{"formula": "PbNbF6", "sg": "R-3m", "xc": "r²SCAN", "density [g/cm^3]": 3.95, "cohesive energy [eV/atom]": 4.79}